Calculated properties

compound, space group, theory, result
ZrRb2F6, "Fm-3m, no. 225", HSE06 hybrid DFT, theoretical density 3.438 g/cm3; average nearest-neighbor distance ⟨d_NN⟩ 2.268 angstrom; lattice parameter a 8.991 angstrom; average distance from the F site to the atoms in its nearest-neighbour shell 2.005 angstrom
ZnPtVLi, "F-43m, no. 216", r2SCAN meta-GGA, theoretical density 9.899 g/cm3; average nearest-neighbor distance ⟨d_NN⟩ 2.588 angstrom; lattice parameter a 5.978 angstrom; average distance from the V site to its 8 nearest neighbors 2.588 angstrom